Simulation summary

1. conversion of adsorbed CH₂CH(CH)O and adsorbed oxygen into adsorbed CH₂CH(C)O and adsorbed OH on Mo(321): harmonic transition-state theory on rev-vdW-DF2 (remark: this method missed its lab check on barriers) log10 of the forward rate constant in s⁻¹ at 200 °C, per site at unit coverages -0.4, log10 of the forward rate constant in s⁻¹ at 300 °C, per site at unit coverages 2.0, log10 of the forward rate constant in s⁻¹ at 400 °C, per site at unit coverages 3.8, 300 °C reverse rate constant per site at unit coverages, log10(k/s⁻¹) 2.2
2. elementary step SiCl₂I* → SiCl₂* + I* on the Ni-terminated (100) surface of δ-Ni₂Si (axes b < a < c): harmonic transition-state theory on rev-vdW-DF2 (remark: this method missed its lab check on barriers; a bond is so stretched that an adsorbate may be little more than its pieces) log₁₀ of the forward rate constant kf (s⁻¹) at 200 °C 9.9, log₁₀ of the forward rate constant kf (s⁻¹) at 300 °C 10.4, log₁₀ of the forward rate constant kf (s⁻¹) at 400 °C 10.8
3. surface reaction AlHCl_ads → AlH_ads + Cl_ads on RhAl(110), Al/Rh termination: harmonic transition-state theory on optB88-vdW//rev-vdW-DF2 (remark: the same calculation in rev-vdW-DF2 missed its lab check on barriers; a bond is so stretched that an adsorbate may be little more than its pieces) log₁₀ of the forward rate constant kf (s⁻¹) at 200 °C 4.4, log₁₀ of the forward rate constant kf (s⁻¹) at 300 °C 5.8, log₁₀ of the forward rate constant kf (s⁻¹) at 400 °C 6.8
4. SiI₂CH₃(ads) → SiICH₃(ads) + I(ads) on Si-terminated NbSi₂(101̄2): harmonic transition-state theory on optB88-vdW//rev-vdW-DF2 (remark: the same calculation in rev-vdW-DF2 missed its lab check on barriers) log₁₀ of the forward rate constant kf (s⁻¹) at 200 °C 11.6, log₁₀ of the forward rate constant kf (s⁻¹) at 300 °C 11.8, log₁₀ of the forward rate constant kf (s⁻¹) at 400 °C 11.9, 300 °C reverse rate constant per site at unit coverages, log10(k/s⁻¹) 7.8
5. reaction Mo(N(CH3)2)(NH2)* + H* → Mo(NH2)* + HN(CH3)2* on Mo/N-terminated β-Mo2N(001): harmonic transition-state theory on r2SCAN+rVV10//rev-vdW-DF2 (remark: the same calculation in rev-vdW-DF2 missed its lab check on barriers; the saddle is only one stage's, and another may be higher; DFT didn't follow the whole path) log10 of the forward rate constant in s⁻¹ at 200 °C, per site at unit coverages -5.4, log10 of the forward rate constant in s⁻¹ at 300 °C, per site at unit coverages -2.1, log10 of the forward rate constant in s⁻¹ at 400 °C, per site at unit coverages 0.3, 300 °C reverse rate constant per site at unit coverages, log10(k/s⁻¹) 8.2
6. formation of F* and Si* from SiF* on a CoSi(100) slab whose termination exposes both Co and Si atoms: harmonic transition-state theory on RPBE//rev-vdW-DF2 log₁₀ of the forward rate constant kf (s⁻¹) at 200 °C 4.9, log₁₀ of the forward rate constant kf (s⁻¹) at 300 °C 6.3, log₁₀ of the forward rate constant kf (s⁻¹) at 400 °C 7.2, 300 °C reverse rate constant per site at unit coverages, log10(k/s⁻¹) 6.8
7. COOH* → CO₂* + H* on W(110): harmonic transition-state theory on r2SCAN+rVV10//rev-vdW-DF2 (remark: the same calculation in rev-vdW-DF2 missed its lab check on barriers) log₁₀ of the forward rate constant kf (s⁻¹) at 200 °C 6.9, log₁₀ of the forward rate constant kf (s⁻¹) at 300 °C 7.9, log₁₀ of the forward rate constant kf (s⁻¹) at 400 °C 8.6, 300 °C reverse rate constant per site at unit coverages, log10(k/s⁻¹) -1.1
8. CH₃CH* dissociation into CH₃* + CH* on the silicon-terminated (210) surface of HfSi (b < c < a setting): harmonic transition-state theory on RPBE//rev-vdW-DF2 log₁₀ of the forward rate constant kf (s⁻¹) at 200 °C -1.2, log₁₀ of the forward rate constant kf (s⁻¹) at 300 °C 1.5, log₁₀ of the forward rate constant kf (s⁻¹) at 400 °C 3.4, 300 °C reverse rate constant per site at unit coverages, log10(k/s⁻¹) 6.1
9. reaction cyclo[CH(SiH3)CHCHCHCH]* → (Cp)* + SiH3* on Si/Ti-terminated C54-TiSi2(131) (axes a < b < c): harmonic transition-state theory on optB88-vdW//rev-vdW-DF2 (remark: the same calculation in rev-vdW-DF2 missed its lab check on barriers) log₁₀ of the forward rate constant kf (s⁻¹) at 200 °C 7.1, log₁₀ of the forward rate constant kf (s⁻¹) at 300 °C 8.2, log₁₀ of the forward rate constant kf (s⁻¹) at 400 °C 9.0, 300 °C reverse rate constant per site at unit coverages, log10(k/s⁻¹) -3.5, log10 of the reaction probability per gas-surface collision at 300 °C 0.0
10. Rh(CH₂CHCH₂)₃* → Rh(CH₂CHCH₂)₂* + CH₂CHCH₂* on NH/Rh(111) (NH precoverage = 3.8 nm⁻²), 1.57 nm² surface supercell: harmonic transition-state theory on r2SCAN+rVV10//rev-vdW-DF2 (remark: the same calculation in rev-vdW-DF2 missed its lab check on clean surfaces' barriers; only an estimate, as no saddle converged; the slab's lower magnetic state isn't used; may be too fast, as any rise to the separated fragments isn't counted) log₁₀ of the forward rate constant kf (s⁻¹) at 200 °C 8.5, log₁₀ of the forward rate constant kf (s⁻¹) at 300 °C 9.3, log₁₀ of the forward rate constant kf (s⁻¹) at 400 °C 9.9
11. reaction Ir(acac)(CO)* → Ir(CO)* + acac* on Si-terminated IrSi(011) (axes b < a < c), acac: acetylacetonate: harmonic transition-state theory on optB88-vdW//rev-vdW-DF2 (remark: the same calculation in rev-vdW-DF2 missed its lab check on barriers; the barrier may be far too high, as the path may not begin at the reactant's lowest pose) log₁₀ of the forward rate constant kf (s⁻¹) at 200 °C -0.2, log₁₀ of the forward rate constant kf (s⁻¹) at 300 °C 2.4, log₁₀ of the forward rate constant kf (s⁻¹) at 400 °C 4.2, 300 °C reverse rate constant per site at unit coverages, log10(k/s⁻¹) 4.0
12. reaction Ti(CH3CH(CH2)CH3)(N(CH3)2)2Cl* → Ti(N(CH3)2)2Cl* + CH3CH(CH2)CH3* on Al-terminated Al3Ti(110): harmonic transition-state theory on optB88-vdW//rev-vdW-DF2 (remark: the same calculation in rev-vdW-DF2 missed its lab check on barriers) log₁₀ of the forward rate constant kf (s⁻¹) at 200 °C 8.1, log₁₀ of the forward rate constant kf (s⁻¹) at 300 °C 9.0, log₁₀ of the forward rate constant kf (s⁻¹) at 400 °C 9.7, 300 °C reverse rate constant per site at unit coverages, log10(k/s⁻¹) 2.5
13. conversion of adsorbed CCCHO and adsorbed oxygen into adsorbed CCCO and adsorbed OH on Cu(111): harmonic transition-state theory on rev-vdW-DF2 (remark: this method missed its lab check on barriers) log10 of the forward rate constant in s⁻¹ at 200 °C, per site at unit coverages 5.5, log10 of the forward rate constant in s⁻¹ at 300 °C, per site at unit coverages 6.8, log10 of the forward rate constant in s⁻¹ at 400 °C, per site at unit coverages 7.8, 300 °C reverse rate constant per site at unit coverages, log10(k/s⁻¹) 3.4
14. surface reaction SiBr₂Cl(a) → SiBrCl(a) + Br(a) on the Si termination of TiSi(210) (unit cell axes b < c < a): harmonic transition-state theory on RPBE//rev-vdW-DF2 log₁₀ of the forward rate constant kf (s⁻¹) at 200 °C 11.8, log₁₀ of the forward rate constant kf (s⁻¹) at 300 °C 11.9, log₁₀ of the forward rate constant kf (s⁻¹) at 400 °C 12.1, 300 °C reverse rate constant per site at unit coverages, log10(k/s⁻¹) 11.2
15. reaction tmeda* → CH3N(CH3)CH2CHN(CH3)CH3* + H* on Al/Ni-terminated NiAl(110), tmeda: tetramethylethylenediamine: harmonic transition-state theory on rev-vdW-DF2 (remark: this method missed its lab check on barriers) log₁₀ of the forward rate constant kf (s⁻¹) at 200 °C 2.1, log₁₀ of the forward rate constant kf (s⁻¹) at 300 °C 4.1, log₁₀ of the forward rate constant kf (s⁻¹) at 400 °C 5.5, 300 °C reverse rate constant per site at unit coverages, log10(k/s⁻¹) 5.2, log10 of the reaction probability per gas-surface collision at 300 °C -2.9
16. Ta(NH)F₄* → Ta(HF)NF₃* on the N-terminated ε-TaN(101̄1) surface: harmonic transition-state theory on optB88-vdW//rev-vdW-DF2 (remark: the same calculation in rev-vdW-DF2 missed its lab check on barriers) log₁₀ of the forward rate constant kf (s⁻¹) at 200 °C -2.4, log₁₀ of the forward rate constant kf (s⁻¹) at 300 °C 0.5, log₁₀ of the forward rate constant kf (s⁻¹) at 400 °C 2.5, log10 kr (s⁻¹) for the reverse reaction at 300 °C 8.6